DFT results

compound; case; theory; remark; result
amorphous InGaZnO4 (cooled at 3 K/ps); "O atom (of a hydroxyl; neighbours Ga at 1.94 Å (which has 5 O), In at 2.29 Å (6 O), In at 2.62 Å (6 O); H at 0.972 Å; 0.97 Å from the defect) at interstitial H (charge +1; as a hydroxyl; nearest metals Ga at 2.5 Å, In at 2.7 Å, Ga at 2.9 Å, In at 3.1 Å and Zn at 3.1 Å), 1 eV broadening, energy scale calibrated to ZnO's measured peak"; r2SCAN with half a core hole; "not checked against measurements; a learned potential made the glass"; "O K-edge XAS peak cross-section (1st of 2 peaks) 0.97 Mb; absolute height of the 2nd of 2 peaks in the oxygen K-edge absorption spectrum 1.42 Mb"
amorphous indium-gallium oxide (2:1 In:Ga); O atom (neighbours In at 2.02 Å (which has 6 O), In at 2.07 Å (5 O), In at 2.14 Å (6 O)), quenched sample no. 2, free of defects, convolved with a 1 eV broadening function, energies calibrated on the observed peak of ZnO; r2SCAN with half a core hole; "not checked against measurements; a learned potential made the glass"; "O K-edge XAS peak cross-section (1st of 3 peaks) 1.33 Mb; absolute height of the 2nd of 3 peaks in the oxygen K-edge absorption spectrum 0.79 Mb; oxygen K-edge X-ray absorption cross section at peak 3 of 3 0.77 Mb"
amorphous Ga-Zn oxide (Ga:Zn = 5:1); "O atom (of a hydroxyl; neighbours Ga at 1.87 Å (which has 5 O), Ga at 1.94 Å (5 O); H at 0.994 Å; 0.99 Å from the defect) at interstitial H (charge +1; as a hydroxyl; nearest metals Ga at 2.4 Å, Ga at 2.4 Å, Ga at 2.6 Å, Zn at 2.7 Å and Zn at 3.1 Å), 1 eV broadening, energy scale calibrated to ZnO's measured peak"; LAK with a full core hole on r2SCAN geometries; "not checked against measurements; a learned potential made the glass"; "O K-edge XAS peak cross-section (1st of 2 peaks) 0.99 Mb; absolute height of the 2nd of 2 peaks in the oxygen K-edge absorption spectrum 1.35 Mb"